First-principles data

clean tungsten (110) surface, ordered monolayer of the thiol C7H8S (R-SH → RS* + ½ H2, R = benzyl), 2-molecule cell, 4.72 molecules/nm²
functional: optB88-vdW on rev-vdW-DF2 geometries
remark: not checked against measurements
reaction energy per molecule (from the uncoated surface and the gas, negative if favourable): -2.88 eV

4H-silicon carbide in P6_3mc, iron-for-silicon substitution, 4H phase, 1×10²⁰ cm⁻³ neutral defects on Si h sites
functional: r2SCAN + T-matrix and Boltzmann transport
remark: this method missed its lab check
mean phonon-defect scattering rate (2 THz): 0.12 ns⁻¹
mean phonon-defect scattering rate (3 THz): 0.72 ns⁻¹
mean phonon-defect scattering rate (4 THz): 3.0 ns⁻¹
mean phonon-defect scattering rate (6 THz): 63 ns⁻¹
mean phonon-defect scattering rate (8 THz): 130 ns⁻¹
mean phonon-defect scattering rate (12 THz): 68 ns⁻¹

amorphous InGaZnO4 of low density (5.24 g/cm³), O atom (bonded to 1 In, 1 Ga and 1 Zn at 1.87 to 2.24 Å), defect-free, quenched sample 5
functional: LAK on r2SCAN geometries
remark: such values missed their lab check; a learned potential made the glass
quadrupole coupling C_Q of ¹⁷O: 4.39 MHz

B3-type GaN with B at 4.17% cation-site occupancy, zero stress, one Ga46B2N48 special quasirandom structure (SQS)
functional: DFT (r2SCAN)
remark: not checked against measurements
lattice constant a: 4.462 Å

gaseous AsHMe2, name: dimethylarsine
functional: ωB97M-V//ωB97X-D3(BJ)
vertical ionization energy: 9.03 eV
adiabatic ionization energy: 8.39 eV

pyrite-type platinum diphosphide in Pa-3
functional: r2SCAN+rVV10//rev-vdW-DF2
remark: not checked against measurements
harmonic free energy of formation at 200 °C (from solid Pt and black phosphorus): -0.755 eV/atom
harmonic free energy of formation at 300 °C (from solid Pt and black phosphorus): -0.747 eV/atom
harmonic free energy of formation at 400 °C (from solid Pt and black phosphorus): -0.738 eV/atom

In-Ga-O in the amorphous phase (In:Ga at. ratio 2:1), O atom (bonded to 2 In and 1 Ga; 2.83 Å from the defect) (the lower in coupling of 2 such) at an O vacancy (charge 0; the missing O was bonded to 3 In and 1 Ga; nearest metals In at 1.7 Å, In at 2.0 Å, Ga at 2.2 Å, In at 2.7 Å and Ga at 3.3 Å)
functional: HSE06 on r2SCAN geometries
remark: such values missed their lab check; a learned potential made the glass; includes a lasting rearrangement of the glass
quadrupole coupling C_Q of ¹⁷O: 4.80 MHz

gaseous Fe(thd)3, thd: 2,2,6,6-tetramethyl-3,5-heptanedionato
functional: r2SCAN-D4//PBE0-D3(BJ)
remark: a ground state's spin is unsure
energy of the doublet relative to the sextet: 12.7 kJ/mol
energy of the quartet relative to the sextet: 56.7 kJ/mol

H-transfer step from adsorbed CHCHCCHO to the Ru(10-15) surface, CHCHCCHO* → CHCHCCO* + H*
functional: r2SCAN+rVV10//rev-vdW-DF2
remark: the same calculation in rev-vdW-DF2 missed its lab check
activation barrier from the adsorbed reactant: 0.73 eV

hexagonal La2O3 in P-3m1, N on O's site next to a vacancy of La, charge +1, spin 1/2, on the O site with 4 La at a mean 2.39 Å, about C1 symmetry, nucleus: O with 1 N at 1.36 Å and 3 La at 2.59 to 2.67 Å, 1.36 Å from the atom with the most spin
functional: PBEsol on HSE06 geometries
isotropic ¹⁷O hyperfine coupling a: -6.88 MHz
axial ¹⁷O hyperfine coupling b (A∥ = a + 2b): -28.0 MHz
quadrupole coupling eQVzz/h of ¹⁷O: -10.6 MHz
net spin on the atom (in its Voronoi cell): 0.174 electrons

bare Mo(110) versus amorphous Si3N4 with 4.3 NH2 and 4.3 NH per nm², initial uptake of bis(ethylbenzene)molybdenum after the inhibitor ethanol (100 Pa; a layer with a one-molecule gap in each cell wherever it stays), precursor at 10 Pa
functional: transition-state theory on optB88-vdW//r2SCAN+rVV10 (no better than guessing on published processes)
remark: r2SCAN+rVV10 missed its lab check on sticking probabilities; first steps on ideal surfaces, not a film's selectivity; one patch of a glass that a learned potential made; the slab has a lower form; this approach missed its lab check on selectivity; uptake on Mo(110) is rough; uptake on Si3N4 is rough
log10 of the uptake rate on Mo(110) over that on Si3N4 (150 °C): 7.6
log10 of the uptake rate on Mo(110) over that on Si3N4 (250 °C): 6.3
log10 of the uptake rate on Mo(110) over that on Si3N4 (350 °C): 5.5

Hf(OMe)4 adsorbed on bare TiN(100), coverage 0.86 × 10¹⁴ cm⁻², molecular state
functional: rev-vdW-DF2
remark: the same calculation in r2SCAN+rVV10 missed its lab check; counts from the monomer, though the vapour can be largely dimers
adsorption energy (negative if bound): -3.23 eV

the gas-phase dissociation PtOBr⁻ → PtO⁻ + Br
functional: ωB97M-V//ωB97X-D3(BJ)
remark: not checked against measurements
dissociation energy at 0 K: 4.22 eV

ClF3 adsorbed on hydroxylated rutile SnO2(110), with 4.7 terminal OH and 4.7 bridging OH per nm², coverage 0.78 × 10¹⁴ cm⁻², molecular state
functional: r2SCAN+rVV10
remark: a bond of the surface opens
net Bader charge on the adsorbate: -0.31 e
vacuum level shift on adsorption: 0.48 eV

O vacancy in a stack of monoclinic HfO2(010) sandwiched between Mo(110) electrodes, with an excess of 5.6 O per nm², N = 9.4×10¹³ cm⁻², m-HfO2 site coordinated to 4 Hf, 4.3 Å from the electrode's outermost plane at interface 2
functional: DFT (r2SCAN)
remark: one site in one model; only metastable here; not checked against measurements
formation energy at the electrode's Fermi level (against O2 molecules): 6.54 eV
scavenging energy to move this site's O into the electrode (negative if favourable) (between the electrode's inner atoms): 5.69 eV
energy to move this site's O to the nearer interface (negative if favourable): 2.56 eV

rutile TiO2 with 1 Ba for Ti and 1 O vacancy in 8 formula units, lowest arrangement found, stress-free, space group Cm, the ideal rutile cell's axes a ≤ b, single domain at 0 K and fixed strain
functional: r2SCAN+rVV10 with PBEsol's Born charges and ε∞
remark: this method missed its lab check; the rutile cell is partly reconstructed; undoped rutile TiO2 comes out much too soft
permittivity between fields of ±1 MV/cm (along c): 28.4
polarization induced by 1 MV/cm (along c, in the stiffer sense): 2.42 μC/cm²
energy density stored at 1 MV/cm (along c, in the stiffer sense): 1.20 J/cm³
polarization induced by 1 MV/cm (along c, in the softer sense): 2.43 μC/cm²
energy density stored at 1 MV/cm (along c, in the softer sense): 1.21 J/cm³

diamond cubic silicon, iron interstitial defect, charge +1, spin 3/2, about C3v symmetry, nucleus: Si with 4 Si at 2.35 to 2.39 Å and 1 Fe at 2.78 Å, 2.78 Å from the atom with the most spin, mean of 3 alike
functional: PBEsol on HSE06 geometries
net spin on the atom (in its Voronoi cell): -0.004 electrons

bare Ir(111) surface, F atom (in F5Mo; bonded to Mo, and to Ir of the surface; one of 2 alike) of the adsorbed product of the step MoF6 → MoF5* + F*, areal coverage of 0.98 per square nanometer
functional: r2SCAN on r2SCAN+rVV10 geometries
remark: the product may have lower forms
Bader charge of F (ground state): -0.63 e
Bader charge of F (with the core hole, counting its charge): -0.02 e
adsorbate's gain of Bader electrons with the core hole (which overstates the charge transfer): 0.60

Si/Ti-terminated Ti5Si3(0001) with adsorbed C2H5
functional: RPBE//rev-vdW-DF2
remark: the same calculation in rev-vdW-DF2 missed its lab check; its magnetic state may differ from rev-vdW-DF2's; the program warned about an electronic state
formation energy (against CH4(g) and H2(g)): 0.78 eV

monoclinic hafnium oxide, manganese-for-hafnium substitution, charge +1, spin 2, about C1 symmetry, nucleus: O with 1 Mn at 1.86 Å and 2 Hf at 2.08 Å, 1.86 Å from the atom with the most spin
functional: hybrid DFT (HSE06)
remark: the ground state is unsure
net p spin on the atom (in its PAW sphere): -0.043 electrons

copper dialuminide in I4/mcm, manganese diffusion by exchange with a vacancy, substitutional on the Al site, paired with V_Al
functional: RPBE on r2SCAN geometries
remark: not checked against measurements
solute-vacancy binding energy (positive if they attract): 0.31 eV

aqueous conversion of [ZrF4(H2O)4] (dodecahedral, singlet) to [ZrF4(H2O)3] (capped octahedral, singlet), water gained or lost referenced to the liquid
functional: PBE0-D3(BJ)/SMD//B3LYP-D4 with no outer waters
remark: not checked against measurements
standard Gibbs energy change at 25 °C: -8.0 kJ/mol

pristine Mo(110), reaction HfCl4 → HfCl3* + Cl* at a full inhibitor layer of bis(dimethylamino)dimethylsilane (bound by SiMe2(NMe2)2 → SiC6H17N2* + ½ H2; 2.0 per nm²), 1.54 nm² supercell, gas pressure 10 Pa
functional: transition-state theory on optB88-vdW//r2SCAN+rVV10
remark: not checked against measurements; from a constrained structure, not a true saddle; the inhibitors move aside, over an unknown barrier; the top may be a constrained point on the way into the layer; with estimated vibrations
Arrhenius activation energy of the reaction from the adsorbed state (250 °C): 0.67 eV
log10 of the rate constant of the reaction from the adsorbed state in s⁻¹ (250 °C): 6.4
log10 of the reverse rate constant in s⁻¹ (250 °C): -4.9
log10 of the reaction probability per collision (250 °C): -5.0

cobalt monosilicide in P2_13, chlorine interstitial defect
functional: RPBE + defect scattering theory
remark: not checked against measurements; only the initial slope, as a whole at.% may add far less; may not be converged with the cell's size; a host atom left its site as it relaxed
residual resistivity in the dilute limit: 1300 μΩ cm per at.%